First-principles data

HSE06 predicts that tetragonal Zn2BC2 in I4/mmm has a C33 of 419.7 GPa, a C44 of 34.85 GPa, a Poisson's ratio (Voigt–Reuss–Hill average) of 0.392, a polycrystalline longitudinal sound velocity of 5.845 km s⁻¹, an isotropic aggregate V_S of 2.463 km s⁻¹ and a Θ_D (elastic) of 376.2 K.